PBEsol on r2SCAN geometries predicts that one extra Ru atom in carbon-doped silicon oxide (SiCOH) with a 1:3 methyl-to-Si ratio (total charge +1, EF halfway between the band edges, sample mean over cells with the metal at each cell's lowest-energy site) (remark: not checked against measurements; the glass is a bond-switching model) has a solution energy (against bulk Ru) of 6.05 eV and a solution energy (against a free Ru atom) of -1.71 eV.

r2SCAN+rVV10 gives TiCl4 on clean Al(111) (molecular adsorption, coverage 0.91 nm⁻²) a shortest bond from adsorbate Ti to surface Al of 2.72 Å, a shortest bond from adsorbate Cl to surface Al of 2.29 Å and a largest change in Ti-Cl bond length on adsorption of 0.321 Å.

LAK on r2SCAN geometries gives a Zn atom (bonded to 4 O at 1.95 to 2.05 Å) in a-InGaZnO4 cooled at a rate of 270 × 10¹² K/s (defect-free, melt-quenched sample 5) (remark: such values missed their lab check; a learned potential made the glass) a quadrupole coupling C_Q of ⁶⁷Zn of 21.2 MHz.

ωB97X-D3(BJ) predicts that the first-order saddle point on the gas-phase potential energy surface for SiCl3(CH2CH2CH3) + Si(CH3)(OSiH3)3 → SiCl2(CH3)(CH2CH2CH3) + SiCl(OSiH3)3 (singlet path; second reactant: a molecular model of a methyl; surface modeled: a low-k organosilicate) has a magnitude of the imaginary frequency of 164 cm-1, a Si-Si distance (additional bond between the two reactants) of 2.97 Å, a Si-Si Mayer bond order (additional bond between the two reactants) of 0.15 and a total Hirshfeld charge on the first reactant's atoms of -0.13 e.

ωB97M-V without VV10//ωB97X-D3(BJ) predicts that gaseous ZrO(OH) (name: hydroxooxozirconium) has a dipole moment of 3.04 D.

rev-vdW-DF2 predicts that Pt_Pd point defect in a free-standing Cairo-pentagonal PdSe2 monolayer has a most stable charge with Fermi level in mid gap of 0.00 e.

ωB97X-D3(BJ) gives gaseous SnMe(NH2)2 (name: diamido(methyl)tin) a zero-point energy of 2.343 eV.

ωB97M(2)//PBE0-D3(BJ) predicts that the gas-phase reaction Mo(NtBu)2(NMe2)2 + NH3 → Mo(NtBu)2(NH2)(NMe2) + HNMe2 (remark: not checked against measurements; the barrier from the reactants' complex may be much higher) has an activation enthalpy at 298 K (one step, from separated reactants) of 45.1 kJ/mol.

r2SCAN+rVV10 on rescaled r2SCAN geometries gives H trapped at a vacancy of Ta in Ta2C in P-3m1 (remark: not checked against measurements) a log10 of the vacancies per host atom needed to trap half of the H (100 °C) of -12.8, a log10 of the vacancies per host atom needed to trap half of the H (400 °C) of -7.1 and a log10 of the vacancies per host atom needed to trap half of the H (800 °C) of -4.4.

r²SCAN gives the coherent twin interface on the (111) plane in cubic GaP in F-43m, #216 (rotation-type twin, free-carrier density 10×10²⁰ h⁺/cm³) (remark: not checked against measurements) a fault energy of 20.6 mJ/m².

ωB97M-V//ωB97X-D3(BJ) predicts that the dissociation of OsOF4 into OsF4 and O in the gas phase (remark: not checked against measurements; a ground state's spin is unsure) has a bond dissociation energy at 0 K of 4.57 eV.

rev-vdW-DF2 predicts that the reaction CH2NH* → CH2* + NH* on Mo(111) (remark: this method missed its lab check) has an activation barrier from the adsorbed reactant of 0.90 eV and an energy of the transition state relative to the gas-phase reactant of -1.48 eV.

r2SCAN+rVV10 predicts that the reaction Mo(NtBu)2(NMe2)2 → Mo(NtBu)2(NMe2)* + NMe2* (Mo(NtBu)2(NMe2)2 = bis(tert-butylimido)bis(dimethylamido)molybdenum) at a full inhibitor layer of aniline (bound by aniline → C6H6N* + ½ H2; 2.0 per nm²), less one molecule per cell, on clean W(110) (1.48 nm² periodic slab model) (remark: not checked against measurements) has a transition-state energy (relative to the separated reactants) of -2.11 eV, an activation barrier (from the adsorbed state) of 0.45 eV, a shift of the transition-state energy by the inhibitor (inhibited less uninhibited surface, each at its best site) of 3.33 eV and a reaction energy (from the separated reactants to the adsorbed products) of -3.29 eV.

r2SCAN + Boltzmann transport with a constant mean free path predicts that Au2PbP2 in Cmcm (r2SCAN structure, axes a < c < b) (remark: this method missed its lab check; the bands' parts of the mean Hall coefficient nearly cancel, so unequal scattering could change even its sign) has an ordinary weak-field Hall coefficient at 295 K (negative if electron-like) (field along a) of 2.29 ×10⁻¹⁰ m³/C, an ordinary weak-field Hall coefficient at 295 K (negative if electron-like) (field along b) of -0.387 ×10⁻¹⁰ m³/C, an ordinary weak-field Hall coefficient at 295 K (negative if electron-like) (field along c) of 1.38 ×10⁻¹⁰ m³/C and an ordinary weak-field Hall coefficient at 295 K (negative if electron-like) (averaged over directions) of 1.09 ×10⁻¹⁰ m³/C.

scalar-relativistic ωB97M-V gives a single gas-phase pair of neutral Na and Ti atoms (lowest-energy state found, classical scattering from the repulsive branch, as a function of c.m. collision energy) (remark: not checked against measurements) a momentum-transfer cross section (at 100 eV) of 2.89 Å², a momentum-transfer cross section (at 300 eV) of 1.49 Å², a momentum-transfer cross section (at 1000 eV) of 0.690 Å² and a momentum-transfer cross section (at 3000 eV) of 0.299 Å².

PBE0-D3(BJ) gives the gas-phase reaction CrO2Cl2 + NH3 → CrO2Cl(NH2) + HCl a magnitude of the transition state's imaginary frequency of 498 cm-1, a N-H distance in the transition state (breaking bond) of 1.191 Å, a Cr-Cl distance in the transition state (breaking bond) of 3.222 Å, a Cl-H distance in the transition state (forming bond) of 1.626 Å and a Cr-N distance in the transition state (forming bond) of 1.931 Å.

RPBE predicts that phosphorus at the coincidence interface of rhodium (111) with silicon-terminated 3C-SiC(111) (1 solute per 0.75 nm², 4:3 surface unit cell match, twist angle 30°, SiC strain 0.7% and 0.7%) (remark: the same calculation in r2SCAN missed its lab check; an idealized interface, with no sites tried inside the SiC; the conductor would break within itself first; includes a transfer of charge that parted faces wouldn't have) has a Rice-Wang change in the work of separation per solute atom (negative if embrittling) (solute on the SiC fracture surface) of -1.30 eV.

harmonic transition-state theory on optB88-vdW//rev-vdW-DF2 predicts that the reaction BOC(CH3)(CHC(CH3)(O))* → acac* + B* on Co(0001) (acac: acetylacetonate) (remark: the same calculation in rev-vdW-DF2 missed its lab check on barriers; only an estimate, as no saddle converged) has a log10 of the forward rate constant in s⁻¹ (200 °C) of -6.4, a log10 of the forward rate constant in s⁻¹ (300 °C) of -3.1, a log10 of the forward rate constant in s⁻¹ (400 °C) of -0.7 and a log10 of the backward rate constant in s⁻¹ (300 °C, per site at unit coverages) of 3.9.

scalar-relativistic LDA predicts that an isolated pair of neutral H and N atoms (lowest electronic state found, relative to the separate atoms) (remark: not checked against measurements) has an interaction energy (0.05 Å apart) of 1541.0 eV, an interaction energy (0.07 Å apart) of 1000.8 eV, an interaction energy (0.1 Å apart) of 616.5 eV, an interaction energy (0.125 Å apart) of 447.6 eV, an interaction energy (0.15 Å apart) of 340.0 eV and an interaction energy (0.2 Å apart) of 212.2 eV.

transition-state theory on HSE06-D3(BJ)//r2SCAN+rVV10 predicts that the reaction [C4H9O3P]H* + Hf(NMe2)4 → [C4H9O3P]Hf(NMe2)3* + HNMe2 (Hf(NMe2)4 = tetrakis(dimethylamido)hafnium) at a full inhibitor layer of butylphosphonic acid (bound by BuPO3H2 + OH* → PC4H10O3* + H2O; 0.7 per nm²) on methylated amorphous SiO2 with 2.8 × 10¹⁴ Si-CH3/cm² and 1.4 × 10¹⁴ OH/cm² (SiOCH model) (1.45 nm² supercell, gas pressure 10 Pa) (remark: not checked against measurements; one patch of a glass that a learned potential made; the slab may have a lower form; with estimated vibrations) has a Arrhenius activation energy of desorption of the gaseous product (250 °C) of 0.65 eV and a log10 of the rate constant of desorption of the gaseous product in s⁻¹ (250 °C) of 11.4.

transition-state theory on HSE06-D3(BJ)//r2SCAN+rVV10 predicts that the reaction O-H* + Ru(EtCp)2 → O-Ru(EtCp)* + EtCpH (Ru(EtCp)2 = bis(ethylcyclopentadienyl)ruthenium) on a-Ta2O5 with an OH site density of 4.7 sites/nm² (1.27 nm² supercell, gas pressure 10 Pa) (remark: not checked against measurements; one patch of a glass that a learned potential made; the slab has a lower form) has a Arrhenius activation energy of desorption of the gaseous product (250 °C) of 0.74 eV and a log10 of the rate constant of desorption of the gaseous product in s⁻¹ (250 °C) of 12.5.

r2SCAN+rVV10 gives the reaction H(g) → H(surface) on Si(111), with one H on each top Si atom, after adsorbing 6.9 H per nm² (1.15 nm² cell) (remark: this method missed its lab check on metals; a rebuilt layer, which a real surface needn't reach) a mean reaction energy (from zero up to this coverage) of -2.21 eV.

transition-state theory on optB88-vdW//r2SCAN+rVV10 gives the reaction CHO2* → CHO* + O* at a full inhibitor layer of HCOOH (bound by HCOOH → CHO2* + ½ H2; 5.6 per nm²) on pristine TiN(100) (1.78 nm² periodic slab model) (remark: r2SCAN+rVV10 missed its lab check on layers' densities and losses; the product can fall back, so it assumes a further step that takes 1 s; the products may lie far above their lowest places; with estimated vibrations) a log10 of the net rate per site in s⁻¹, ignoring competing reactions (150 °C) of -25.4, a log10 of the net rate per site in s⁻¹, ignoring competing reactions (250 °C) of -20.6, a log10 of the net rate per site in s⁻¹, ignoring competing reactions (350 °C) of -17.3 and a log10 of the net rate per site in s⁻¹, ignoring competing reactions (450 °C) of -15.0.

harmonic transition-state theory on r2SCAN+rVV10//rev-vdW-DF2 predicts that the reaction Rh(CH2CHCH2)3* + O* → Rh(CH2CHCH2)2(CH2CHCH)* + OH* on Rh(211) (remark: the same calculation in rev-vdW-DF2 missed its lab check on barriers; the slab's lower magnetic state isn't used) has a log10 of the forward rate constant in s⁻¹ (200 °C, per site at unit coverages) of -1.6, a log10 of the forward rate constant in s⁻¹ (300 °C, per site at unit coverages) of 0.8, a log10 of the forward rate constant in s⁻¹ (400 °C, per site at unit coverages) of 2.6 and a log10 of the backward rate constant in s⁻¹ (300 °C, per site at unit coverages) of -5.9.